DFT results

| Compound | Space group | System | Functional | Calculated band gap [eV] |
|---|---|---|---|---|
| CrMnAs₂(010) surface | Pmc2₁, no. 26 | 18.2 Å slab | PBEsol | 0.00 |
| half-Heusler titanium cobalt antimonide(110) surface | F4̄3m, no. 216 | 12.5 Å slab | PBEsol | 0.26 |